According to ωB97M-V//ωB97X-D3(BJ), the gas-phase dissociation BHEt2⁺ → BEt2 + H⁺ (remark: not checked against measurements) has a dissociation energy at 0 K of 8.34 eV.
According to HSE06-D3(BJ)//r²SCAN+rVV10, the etch step HCl(g) → Cl (on 1 Ge) + H (on 1 O) (HCl splitting its H-Cl bond, starting over Ge and O) on rutile-structured GeO2 (110) surface without adsorbates (supercell cross-section 1.07 nm²) (remark: sensitive to the slab's thickness) has a computed band gap of the thin slab before the reaction step, including surface states of 3.49 eV, an E_HOMO (slab, before reaction, vs. vacuum) of -9.17 eV, a slab conduction band minimum (CBM) including surface states, relative to vacuum, before reaction of -5.68 eV and a computed gap between the highest occupied and lowest unoccupied levels of the thin slab with adsorbed products, including surface states of 3.54 eV.